Calculated properties

Task: estimate the DD-RSH-CAM result for Sc on Zn's site in Zn4SeS3 (P-43m) (an ordered alloy).
Answer: distance from the Sc atom to its nearest neighbour, S (charge +1) 2.43 Å, displacement of the Sc atom from the lattice site (charge +1) 0.05 Å, distance from the Sc atom to its nearest neighbour, S (charge 0) 2.49 Å, displacement of the Sc atom from the lattice site (charge 0) 0.12 Å, distance from the Sc atom to its nearest neighbour, S (charge -1) 2.45 Å and displacement of the Sc atom from the lattice site (charge -1) 0.35 Å

Q: What does r²SCAN+rVV10 give for Sc on Ge's site in Ge4SeS3 (P-1) (an ordered alloy, on the 2i site with 3 S neighbours at a mean 2.44 Å)?
A: The distance from the Sc atom to its nearest neighbour, S (charge +1) is 2.52 Å and the displacement of the Sc atom from the lattice site (charge +1) is 0.37 Å.